Calculated properties

[DD-PBE0 on HSE06 geometries] wurtzite AlN [P63mc], Zr on Al's site next to a vacancy of N, charge -1, spin 1/2, about Cs symmetry, nucleus: Al with 4 N at 1.87 to 1.90 Å, 5.3 Å from the atom with the most spin, mean of 2 alike (remark: the isotropic part lacks core polarization): isotropic component of the aluminum-27 hyperfine interaction = 28.0 MHz, ²⁷Al dipolar hyperfine coupling b (A∥ = a_iso + 2b) = 1.86 MHz